Simulation summary

compound & space group & case & functional & d_min(C-Si) [Å] & d_min(C-Ti) [Å] & shortest distance from C to any Si site of the undistorted host lattice [Å] & C hop length [Å] \\
\hline
Ti5Si3 & P63/mcm & C migration by the interstitial mechanism, at the highest saddle for diffusion in three dimensions, C next to 2 Si and 3 Ti & r2SCAN & 1.81 & 1.96 & 1.23 & 1.61 \\